First-principles data

a collision-limit estimate on ωB97M(2)//PBE0-D3(BJ) with Lindemann falloff run on gas-phase reaction NHCHCHNH → NHCHCNH + H (remark: not checked against measurements) finished: log10 of an upper bound on the rate constant in s⁻¹ (300 °C, in 100 Pa of N2) = -19.1
transition-state theory on rev-vdW-DF2//r²SCAN+rVV10 run on bare W(110), tetrakis(dimethylamido)hafnium adsorbed on a full inhibitor layer of (diethylamino)trimethylsilane (bound by SiMe3(NEt2) → SiC7H18N* + ½ H2; 2.0 per nm²), 1.48 nm² cell (remark: not checked against measurements; its electronic state is in doubt; with estimated vibrations) finished: log10 of the rate constant of molecular desorption in s⁻¹ (150 °C) = 12.0
DFT-HSE06 run on α-Al2O3 (space group R-3c), Be on Al's site (remark: a charge may not be stable; the carriers may be the host's own; the host's gap may be too narrow; not checked against measurements) finished: transition level above valence band (+1/0) = 0.81 eV, transition level below conduction band (+1/0) = 7.30 eV
DFT (LDA) run on tetragonal (P42/nmc) Hf0.5Zr0.5O2 with Lu on 12.5% of the cation sites and Ta on 12.5% of the cation sites, stress-free, one quasi-random Hf12Zr12Lu4Ta4O64 cell (remark: not checked against measurements) finished: computed band gap (counting any defect levels) = 3.55 eV